Computed values

When a 2D slab of SnZrS$_{2}$Se$_{2}$ is calculated with LDA (remark: doubtful), the work function is 6.15 eV. We ran GGA-PBEsol on a 2D slab of VOCl and found that its work function is 5.25 eV. We ran GGA-PBEsol on a 2D slab of SnMoS$_{4}$ and found that its work function is 5.82 eV. We ran r²SCAN on a 2D slab of ordered Hf$_{0.5}$Zr$_{0.5}$STe (+1.5% in-plane uniaxial strain perpendicular to the shortest lattice vector, other dimensions fixed) (remark: doubtful) and found that its work function is 5.04 eV.